First-principles data

r2SCAN predicts that Mg2Cu3Si [P63/mmc] has a bulk modulus K of 110 GPa.
r2SCAN gives ZrMn₄Al₈ [I4/mmm] a bulk modulus K of 111 GPa.
r2SCAN gives ScPtSi₂ [Pnma] a bulk modulus K of 135 GPa.
r2SCAN gives strontium tellurite (SrTeO₃) [P2₁/c] a bulk modulus K of 48 GPa.
r2SCAN gives Pd7B3 [P63mc] a bulk modulus K of 188 GPa.
r2SCAN predicts that Al₂SiTe [Pna2₁] has a bulk modulus K of 58 GPa.
r2SCAN+U predicts that RaCaCu₂O₄ [P4/mmm] has a bulk modulus K of 120 GPa.
r2SCAN gives TmNiGe [Pnma] a bulk modulus K of 122 GPa.
r2SCAN+U predicts that NiVO₄ [C2/m] has a bulk modulus K of 130 GPa.
r2SCAN predicts that In₂GeS₄ [C2/m] has a bulk modulus K of 58 GPa.
r2SCAN predicts that Hg4Se3S [Pmn21] has a bulk modulus K of 51 GPa.
r2SCAN+U predicts that Ca₂MoO₄ [Pbca] has a bulk modulus K of 142 GPa.
r2SCAN predicts that Th₆Cd₂₃ [Fm3̄m] has a bulk modulus K of 72 GPa.
r2SCAN gives Cs2Cu2TiSe4 [P42/mcm] a bulk modulus K of 31 GPa.
r2SCAN+rVV10 gives KTbZnTe₃ [Cmcm] a bulk modulus K of 24 GPa.
r2SCAN+rVV10 predicts that HfBeSi [P6₃/mmc] has a bulk modulus K of 155 GPa.